Simulation summary

Formula & Space group & System & Functional & Result \\
\hline
sillimanite (Al$_{2}$SiO$_{5}$) & - & P-for-Si substitution & DD-RSH-CAM & trap level E$_{t}$ − E$_{v}$ (+/-) 7.52 eV; trap depth E$_{c}$ − E$_{t}$ (+/-) 2.02 eV \\
HfS0.481Te1.519 & P-3m1 & random alloy & r²SCAN+rVV10 & mixing energy 15.9 meV atom⁻¹; interaction parameter of mixing Ω$_{mix}$ 0.131 eV per shared site; calculated density 7.29 g/cc; volume in excess of the Vegard's law prediction 2.8 % \\